Calculated properties

compound & symmetry & system & theory & remark & result \\
\hline
α-Al2O3 & R-3c & La on Al's site next to a vacancy of O, in its lowest form at each charge & DD-r²SCAN & not checked against measurements & relaxation volume (charge 0) 14.3 Å³; slope of the formation energy with tensile biaxial strain in the (001) plane (charge 0) -523 meV/%; slope of the formation energy with tensile strain under uniaxial stress along [100] (charge 0, minimum over orientations) -189 meV/%; slope of the formation energy with tensile strain under uniaxial stress along [100] (charge 0, maximum over orientations) -180 meV/% \\
orthorhombic P & No. 64 & black-phosphorus-type structure, axes a < c < b, in tension along [010], other stresses relaxed & r²SCAN+rVV10 & past the first instability in r2SCAN+rVV10 & lowest phonon frequency (over a small supercell's wavevectors without the translations, negative if imaginary, at 7.5% tensile strain) 0.36 THz; lowest phonon frequency (over a small supercell's wavevectors without the translations, negative if imaginary, at 10% tensile strain) 0.34 THz \\
wurtzite CdSe (P63mc) with Al on 1.39% of the Cd sites (2.4×10²⁰ cm⁻³) & - & periodic array of neutral dopants, at the undoped r2SCAN+rVV10 lattice, no spin-orbit coupling & TASK on r²SCAN geometries & the same calculation in HSE06 missed its lab check & optical effective mass along c (undoped host with as many electrons in rigid bands) 0.252 m_e; optical effective mass perpendicular to c (undoped host with as many electrons in rigid bands) 0.288 m_e \\
otherwise H-covered 3C-SiC(001)-2×1 & - & reaction BH2* → BH* + H* (decomposition of an adsorbed fragment; the group's H moves to a surface Si atom that is bonded to its site) at the two atoms of one dimer (Si-BH2 and bare Si), 1.52 nm² cell & r²SCAN+rVV10 & other bonds change too; the surface rearranged as it relaxed & H-Si distance at the transition state (a bond that the reaction forms) 2.78 Å; B-H distance at the transition state (a bond that the reaction breaks) 2.14 Å; lower bound on the transition state's imaginary frequency 647 cm-1 \\
orthorhombic In$_4$NiCa & No. 63 & - & r²SCAN + spin-orbit coupling + Boltzmann transport & the same calculation in r2SCAN missed its lab check & phonon-limited resistivity at 373 K (along a) 12.6 μΩ cm; phonon-limited resistivity at 373 K (along b) 27.9 μΩ cm; phonon-limited resistivity at 373 K (along c) 20.5 μΩ cm; phonon-limited resistivity at 373 K (averaged over directions) 18.3 μΩ cm \\
amorphous In-Ga-Zn oxide (In:Ga:Zn = 3:2:1) & - & O atom (bonded to 2 In and 1 Ga; 2.81 Å from the defect) at interstitial H (charge -1; as a hydroxyl; nearest metals Ga at 2.5 Å, In at 2.7 Å, In at 2.9 Å, In at 2.9 Å and In at 3.0 Å) & HSE06 on r²SCAN geometries & such values missed their lab check; a learned potential made the glass; it may ionize in a larger cell; metals trap two of the electrons, and in HSE06 such forms are almost never as stable as charge +1; includes a lasting rearrangement of the glass & quadrupole coupling C_Q of ¹⁷O 5.71 MHz \\
HCl on Si-terminated NbSi$_2$(10$\bar{1}$2) with 13.7 O atoms per nm² preadsorbed & - & 1.53 nm² cell & rev-vdW-DF2 & the surface itself rearranges; the layer rearranges into a lower form than its reference; an adsorbed state may be short-lived; only a state on top of the layer, and a chemisorbed one may have been missed; may include a further rebuilding of the surface & Cl-H bond length within the adsorbate 1.30 Å \\
gaseous TaOBr & - & name: bromooxotantalum & binary-encounter-Bethe (BEB) theory on G0W0 levels//ωB97X-D3(BJ) & not checked against measurements; a ground state's spin is unsure & electron-impact ionization rate coefficient (Maxwellian electrons, kT = 2 eV) 5.8e-16 m³/s; electron-impact ionization rate coefficient (Maxwellian electrons, kT = 3 eV) 3.8e-15 m³/s; electron-impact ionization rate coefficient (Maxwellian electrons, kT = 5 eV) 2.1e-14 m³/s; electron-impact ionization rate coefficient (Maxwellian electrons, kT = 10 eV) 9.2e-14 m³/s \\
gaseous Co(EtCp)(HCOO) & - & - & ωB97M-V//ωB97X-D3(BJ) & a ground state's spin is unsure & energy of the doublet relative to the quartet 33.1 kJ/mol \\
NiAl & Pm-3m & free-standing 1.92 nm diameter [111] nanowire, 122 atoms per repeat, as Al61Ni61 & PBEsol on rescaled r²SCAN geometries & this method missed its lab check on elements' work functions & work function 4.75 eV \\
freestanding (100)-oriented antipolar Pbca ZrO$_2$ thin film with a thickness of 6 cation layers & - & indexed on a 10.1 × 5.3 × 5.1 Å cell, with 2 × (O replaced by NH) on each face per 27 Å² cell & r²SCAN+rVV10 & not checked against measurements; the bare film is only metastable; sensitive to the arrangement of H & change in ionisation energy from the bare film (from the bulk band edge, mean of both faces) -1.47 eV \\
Rh(MeCp)(chd) adsorbed on Rh(211) precovered with 7.9 NH per nm² & - & 1.78 nm² cell, chd: 1,3-cyclohexadiene & rev-vdW-DF2 & - & net Bader charge on the adsorbate -0.03 e; work function change on adsorption -0.06 eV; highest harmonic wavenumber of the adsorbate 3143 cm-1 \\
amorphous oxide with a metal composition of In:Ga:Zn = 1:4:1 & - & Zn atom (bonded to 3 O; to 4 O without the defect; 1.80 Å from the defect) at an O vacancy (charge 0; the missing O was bonded to 1 In, 2 Ga and 1 Zn; nearest metals Ga at 1.5 Å, Zn at 1.8 Å, In at 2.3 Å, Ga at 2.8 Å and Zn at 3.1 Å) & LAK on r²SCAN geometries & such values missed their lab check; a learned potential made the glass & quadrupole coupling C_Q of ⁶⁷Zn -11.2 MHz \\
a shorted capacitor of tetragonal (P4mm) PbZr0.5Ti0.5O3 (001) between Co-ended CoAl(001) electrodes & - & 16 cation planes thick, ending in (Zr,Ti)O2 below and PbO above, ordered alloy, CsCl-type CoAl strained to fit the film, abrupt single-domain model & RPBE on r²SCAN+rVV10 geometries & not checked against measurements; sensitive to spin; a band edge may be pinned at the Fermi level; a band edge is near the Fermi level in r2SCAN+rVV10, so carriers may spill into the film; such voltages were far off in lab checks, mostly with the wrong sign & built-in voltage (top electron barrier minus bottom, at zero displacement field) 0.22 V \\
diamond cubic Si & - & $\mathrm{Co_{i}}$-$\mathrm{Sn_{Si}}$, charge +1, spin 1, about C2v symmetry, nucleus: Si with 3 Si at 2.34 to 2.37 Å, 1 Co at 2.49 Å and 1 Sn at 2.57 Å, 2.49 Å from the atom with the most spin, mean of 2 alike & r²SCAN on HSE06 geometries & the isotropic part lacks core polarization & isotropic ²⁹Si hyperfine coupling a -12.6 MHz; axial ²⁹Si hyperfine coupling b (A∥ = a + 2b) 1.75 MHz \\
CH$_3$C(O)CHC(CH$_2$)O* dissociation to CH$_2$C(O)CHC(CH$_2$)O* + H* at the (100) surface of iridium & - & - & harmonic transition-state theory on rev-vdW-DF2 & this method missed its lab check on barriers & log10 of the forward rate constant in s⁻¹ (200 °C) 8.0; log10 of the forward rate constant in s⁻¹ (300 °C) 8.9; log10 of the forward rate constant in s⁻¹ (400 °C) 9.6; log10 of the backward rate constant in s⁻¹ (300 °C, per site at unit coverages) 3.7 \\
cleavage of the Si–O bond by HF in water for the Si(OH)$_2$F-OSiH$_3$ cluster model of SiO$_2$ & - & 1 further explicit water, etchant at 1 mol/L, associative path & PBE0-D3(BJ)/SMD//B3LYP-D4 & this method missed its lab check & Gibbs energy barrier at 25 °C (largest rise from the reactants or any minimum reached first) 59.1 kJ/mol; log10 of the Eyring rate per bond in s⁻¹ (25 °C, 1 mol/L of etchant) 2.4 \\
H at the Σ5 (310)[001] symmetric tilt grain boundary in bcc W & - & interstitial, 3.15 solute atoms per nm² & r²SCAN & - & shortest H-W distance 1.95 Å; Bader charge of the H solute -0.46 e; expansion normal to the boundary, relative to the clean one 0.03 Å \\
reconstructed F-terminated a-HfO$_2$ surface & - & recoil ejection of HfF from the surface, kick along the outward normal to the group HfF as a whole, which has 2 Hf-O and 3 Hf-F bonds to the surface and whose Hf lies 1.90 Å below the highest atom, 1.19 nm² cell at 0 K, one trajectory after a recoil of 17.19 eV & r²SCAN molecular dynamics & a learned potential made the glass & gain in potential energy (at 168.64 fs) 11.88 eV; gain in potential energy (at 215.41 fs) 12.38 eV \\
wurtzite-type AlN containing Zr at 6.25% of cation sites and charge-balancing cation vacancies at 2.08% of cation sites & - & (0001) film at +1% biaxial strain, one quasi-random Al44Zr3N48 cell, uniform polarization reversal through the layered hexagonal structure & r²SCAN+rVV10 & - & mean travel of the anions relative to the cations 1.077 Å; effective charge of an anion over its travel -3.01 e \\
Si$_{0.5}$Ge$_{0.5}$(100) with OH-terminated Si and H-terminated Ge on every dimer, on alternate sides of the row & - & reaction O-H* + ZnEt2 → O-ZnEt* + C2H6 (first ligand exchange), 1.22 nm² cell & ωB97M-V//r²SCAN+rVV10 with a CCSD(T) cluster correction & r2SCAN+rVV10 missed its lab check on barriers; one random arrangement of the alloy & activation barrier (from the adsorbed state) 0.94 eV; transition-state energy (relative to the separated reactants) 0.11 eV; reverse barrier (from the adsorbed products) 1.82 eV; overall barrier (largest rise from any state to a later one, desorption included) 0.94 eV \\
tetragonal Ta$_4$N$_5$ & No. 87 & $\mathrm{La_{Ta}}$, rich limits set by the pure elements or spontaneous vacancies, ignoring other compounds & PBEsol on r²SCAN geometries & not checked against measurements & solution energy (Ta-rich, La from bulk La) 2.78 eV; solution energy (N-rich, La from bulk La) -0.05 eV \\
wurtzite ZnS with Cd on 8.33% of the cation sites & - & stress-free, one quasi-random Zn44Cd4S48 cell & LDA & not checked against measurements & static permittivity perpendicular to c (at fixed strain) 8.59; static permittivity along c (at fixed strain) 9.10; optical permittivity perpendicular to c 6.11; optical permittivity along c 6.24 \\
Ta2N & P-31m & Sc migration by the vacancy mechanism, on Ta's site, paired with a vacancy of Ta & r²SCAN & not checked against measurements & solute-vacancy binding energy (positive if they attract) -0.01 eV \\
oxygen-doped wurtzite Al$_{0.75}$Sc$_{0.25}$N (6.25% of the anion sites) with 2.08% compensating cation vacancies & - & (0001) film at +1% biaxial strain, one quasi-random Al35Sc12N45O3 cell, lowest unconstrained path found for polarization reversal in 48 formula units & r²SCAN+rVV10 & - & volume per cation site (at the transition state) 22.76 Å³; c/a ratio (at the transition state) 1.526; calculated band gap (at the transition state) 3.30 eV \\
CoSi$_2$(111) (Si/Co/Si trilayer termination) + 3.6 I/nm² (adsorbed on the bare surface) & - & reaction HI(g) → I(surface) + 1/2 H2(g), 1.10 nm² cell & rev-vdW-DF2//r²SCAN+rVV10 & not checked against measurements & mean reaction energy (from zero up to this coverage) -1.43 eV \\
reaction Al(iPr-amd)(CH3)2* → Al(CH3)2* + iPr-amd* on Al/Cu-terminated η2-CuAl(001) (axes b < c < a) & - & iPr-amd: N,N'-diisopropylacetamidinate & RPBE//rev-vdW-DF2 & the top lies below the separated reactants or products & energy of the transition state relative to the gas-phase reactant 0.92 eV \\
gas-phase dissociation MnCp(CO)2(NCMe) → Mn(CO)2(NCMe) + Cp & - & NCMe: acetonitrile & ωB97M-V//ωB97X-D3(BJ) & not checked against measurements; the double hybrid and the other functionals disagree; spin-contaminated & bond dissociation energy at 0 K 3.78 eV \\
(101) surface of α-cristobalite SiO$_2$ with 4.9 Q³ silanols per nm² & - & reaction O-Zr(NMe2)3* + H2 → O-ZrH(NMe2)2* + HNMe2 (co-reactant's ligand exchange; following O-H* + Zr(NMe2)4 → O-Zr(NMe2)3* + HNMe2; the grafted Zr is bonded to one O and one OH of the surface), 1.63 nm² cell & HSE06-D3(BJ)//r²SCAN+rVV10 & r2SCAN+rVV10 missed its lab check on barriers; the starting surface has a lower form & activation barrier (from the adsorbed state) 0.91 eV; transition-state energy (relative to the separated reactants) 0.80 eV; reverse barrier (from the adsorbed products) 0.60 eV; overall barrier (largest rise from any state to a later one, desorption included) 1.23 eV \\
surface reaction AlCl$_2$_ads → AlCl_ads + Cl_ads on RuAl(110), Al/Ru termination & - & - & harmonic transition-state theory on optB88-vdW//rev-vdW-DF2 & the same calculation in rev-vdW-DF2 missed its lab check on barriers & log10 of the forward rate constant in s⁻¹ (200 °C) 11.0; log10 of the forward rate constant in s⁻¹ (300 °C) 11.2; log10 of the forward rate constant in s⁻¹ (400 °C) 11.4; log10 of the backward rate constant in s⁻¹ (300 °C, per site at unit coverages) 10.4 \\
amorphous In-Ga-Zn oxide (In:Ga:Zn = 2:1:2) & - & nearest metal to an H on metal at an O vacancy holding one H (charge -1; with two electrons trapped on metals) & LAK ΔSCF on r²SCAN geometries & not checked against measurements; a learned potential made the glass; without the cell's charged background, about 0.2 eV higher per unit of positive charge; some sites may ionize in a larger cell; most sites are probably less stable than at charge +1 & core-level Zn 2p binding-energy shift (relative to its element's mean in the defect-free film, mean over 7 sites where that is Zn) 0.18 eV; core-level Zn 2p binding-energy shift (relative to its element's mean in the defect-free film, lowest of 7 sites where that is Zn) -0.11 eV; core-level Zn 2p binding-energy shift (relative to its element's mean in the defect-free film, highest of 7 sites where that is Zn) 0.55 eV \\
TaB2 & P6/mmm & Pd on Ta's site & optB86b-vdW on r²SCAN geometries & not checked against measurements & solution energy (against bulk Pd and bulk Ta) 2.35 eV \\